Computed values

## MgZn2S3 (magnesium zinc sulfide) [Imm2], S-on-Zn antisite defect (S(Zn))
r2SCAN with HSE06 band edges results
(-/2-) charge transition level above the VBM: 2.68 eV
(-/2-) charge transition level below the CBM: 1.01 eV

## orthorhombic BeSiN2 [Pna21], Al on Be's site
HSE results
remark: further charges may be stable
(+/-) charge transition level above the VBM: 5.59 eV
(+/-) charge transition level below the CBM: 0.91 eV

## Sr2BiV3O11 [P-1], Si on V's site, site 2i at 0.37 0.58 0.24
r2SCAN with HSE06 band edges results
remark: further charges may be stable
number of unpaired electrons in the 0 charge state: 1
number of unpaired electrons in the -1 charge state: 0.00

## K2GeAs2 [Ibam]
r2SCAN+rVV10 with HSE06 band edges results
p-type pinning energy E_pin(p) − E_VBM: -0.46 eV
EC − EF at the n-type dopability limit: -0.40 eV

## HfZrO4 (hafnium zirconium oxide) [P4/nbm], (100) facet, outermost layer 2 O, subsurface HfZr, from the bulk band edges
HSE results
IP: 8.99 eV

## m-HfO2, Ta-Ba pair (Ta(Hf)–Ba(Hf))
r²SCAN results
remark: the host may rearrange around Ba_Hf–Ta_Hf(+2); a lower state of Ba_Hf–Ta_Hf(+2) may be missing; the host may rearrange around Ba_Hf(+1); a lower state of Ba_Hf(+1) may be missing
complex binding energy (positive if bound) for Ba(Hf)^{•} + Ta(Hf)^{•} → (Ba(Hf)-Ta(Hf))^{••}: 0.05 eV

## Ce-Ag-Sn compound Ce5AgSn3 [P6_3/mcm], (10-10) facet, outermost layer Sn, subsurface Ce
r²SCAN results
azimuthally averaged tensile surface stress: 0.6 N/m

## Zr2CoP (zirconium cobalt phosphide) [P2_1/m], (001) facet, outermost layer Zr, subsurface P
r²SCAN results
surface formation energy: 2.02 J/m^2

## kesterite Ag2ZnGeS4 [I-4], (112) surface, ending in S over 2 S, from the bulk band edges
HSE results
CBM depth below vacuum: 4.76 eV

## C10H18Cu2N4O10(010) surface [P-1], outermost layer half a plane of H, subsurface half a plane of H and O
r2SCAN+rVV10 results
surface formation energy: 0.24 J/m^2

## MgV4O10 (magnesium vanadium oxide) [P-1], (01-1) facet, outermost layer O (out of VO), subsurface V (out of VO) and O, from the bulk band edges
HSE results
IP: 8.45 eV

## α-Al2O3 [R-3c], La-F pair (La(Al)–F(O))
HSE results
remark: the host may rearrange around F_O–La_Al(+3)
(3+/2+) charge transition level above the VBM: 0.04 eV
(3+/2+) charge transition level below the CBM: 8.07 eV

## Bi4V2O11 [P-1], Si on V's site
r2SCAN with HSE06 band edges results
remark: further charges may be stable
(0/-) charge transition level above the VBM: 0.75 eV
(0/-) charge transition level below the CBM: 2.55 eV

## Bi13O20 [I23], (100) surface, ending in 2 O over 4 Bi, from the bulk band edges
HSE results
CBM depth below vacuum: 3.85 eV

## TaMgLaSrO6 [Pc], Sr monovacancy (V(Sr))
r2SCAN with HSE06 band edges results
(-/2-) charge transition level above the VBM: 1.46 eV
(-/2-) charge transition level below the CBM: 4.34 eV

## InSe3 (indium selenide) [P1], F atom occupying a Se lattice site (F(Se)), Wyckoff position 1a (0.56, 0.9, 0.86)
r2SCAN+rVV10 with HSE06 band edges results
(+/-) charge transition level above the VBM: 0.58 eV
(+/-) charge transition level below the CBM: 0.82 eV

## ZnInGaO4 [Cmcm], Li on Zn's site, in the growth that favours it most
r2SCAN with HSE06 band edges results
remark: further charges may be stable
formation energy for EF in the middle of the band gap: 1.13 eV

## BeSnP2 (beryllium tin phosphide) [I-42d], Sn-on-P antisite defect (Sn(P))
DD-RSH-CAM results
(+/0) charge transition level above the VBM: 0.41 eV
(+/0) charge transition level below the CBM: 1.28 eV
(0/-) charge transition level above the VBM: 0.93 eV
(0/-) charge transition level below the CBM: 0.77 eV

## Cu2MgTiS4 [I-42m], interstitial H, in the growth that favours it most
r2SCAN with HSE06 band edges results
E_form at the VBM (q = +1): 0.52 eV
E_form at the VBM (q = 0): 1.98 eV
E_form at the VBM (q = -1): 3.12 eV

## Ba5Bi2O10 [Cc]
r²SCAN results
calculated bandgap energy: 1.87 eV

## CoSbS3 [Pnma], Ni atom occupying a Sb lattice site (Ni(Sb))
r2SCAN with HSE06 band edges results
zero-phonon energy for electron capture at a centre of charge 0: 0.84 eV
E_rel (e⁻ capture at q = 0): 0.27 eV
average phonon energy ⟨ħω⟩ for electron trapping at a defect of charge 0: 30 meV
classical barrier for nonradiative electron capture in the 0 charge state: 0.30 eV
PL peak position for radiative electron capture by the 0 charge state: 0.57 eV
FWHM at 300 K of the luminescence from electron capture by a centre of charge 0: 0.29 eV

## 4H-SiC [P63mc], interstitial H
HSE results
metastable (+/0) charge transition level above the VBM: 2.34 eV
metastable (+/0) charge transition level below the CBM: 0.80 eV
metastable (0/-) charge transition level above the VBM: 1.20 eV
metastable (0/-) charge transition level below the CBM: 1.94 eV

## AlSiP3 [Pnma], Ge atom occupying a P lattice site (Ge(P)), Wyckoff position 8d at (0.11, 0.06, 0.61)
r2SCAN with HSE06 band edges results
(0/-) charge transition level above the VBM: 0.13 eV
(0/-) charge transition level below the CBM: 0.74 eV

## Rb2Na3ReO6 (rubidium sodium rhenium oxide) [C2/m], Mg atom occupying a Na lattice site (Mg(Na)), Wyck. 4h, x/a = 0, y/b = 0.17, z/c = 0.5
r2SCAN with HSE06 band edges results
remark: further charges may be stable
(+/0) charge transition level above the VBM: 2.51 eV
(+/0) charge transition level below the CBM: 1.03 eV

## CuPt-ordered In2AsP, C atom occupying an As lattice site (C(As)), growth conditions most conducive to defect formation
r2SCAN+rVV10 with HSE06 band edges results
formation energy for EF in the middle of the band gap: 2.47 eV

## Bi2Ti4O11 (bismuth titanium oxide) [C2/c], Ti monovacancy (V(Ti)), crystallographic site 8f, atomic coordinates (0.15, 0.26, 0.02)
r2SCAN with HSE06 band edges results
remark: further charges may be stable
number of unpaired electrons in the +2 charge state: 0.00
number of unpaired electrons in the +1 charge state: 1
number of unpaired electrons in the -4 charge state: 0.00

## groatite (NaCaMn2H2P3O12), (10-1) facet, outermost layer O (out of MnPO2), subsurface O, MnPO (out of MnPO2) and O, from the bulk band edges
HSE results
IP: 7.01 eV

## YRh2Ge2 (yttrium rhodium germanide) [I4/mmm], (101) facet, outermost layer Rh, subsurface Ge
r²SCAN results
vacuum work function: 4.79 eV

## Li3AlF6 (lithium aluminum fluoride) [Pna2_1], F monovacancy (V(F)), Wyckoff position 4a (0.03, 0.1, 0.64)
r2SCAN with HSE06 band edges results
spectral width of the emission at T = 300 K (h⁺ capture, initial q = 0): 1.05 eV

## ZrMnIr [Imma], (101) surface, ending in MnIr2 over Zr
r²SCAN results
vacuum work function: 4.37 eV

## CuP2 (copper phosphide) [P2_1/c]
r²SCAN results
formation energy: -0.17 eV atom⁻¹
observed: formation enthalpy -29 kcal/mol (298 K)

## Sc3Sb2Se(011) surface [Immm], outermost layer half a plane of Se, subsurface Sc
r²SCAN results
vacuum work function: 3.66 eV